Calculated properties

OH/H-terminated AlN(101̄0) (one OH on each surface Al, one H on each surface N), band of the bend of NH bonded to three Al (10 modes per cell), 0.9 nm² cell by GGA-PBEsol (remark: not checked against measurements) -> infrared intensity (per cell, field normal to the surface) 16 km/mol
α-cristobalite SiO₂(101) with a surface NH₂ density of 4.9 nm⁻², band of the rock of CH2 bonded to C and N (mixed with the rock of CH3 bonded to C; rock of CH3 bonded to N; the higher in wavenumber of 2 such; one mode per cell) at the reacting site after the step N-H* + Hf(NEtMe)4 → N-Hf(NEtMe)3* + HNEtMe, 1.6 nm² cell by GGA-PBEsol (remark: not checked against measurements; one of several forms of this termination; the product may have lower forms; rough, from few k-points) -> infrared intensity (per cell, summed over both in-plane directions) 6.3 km/mol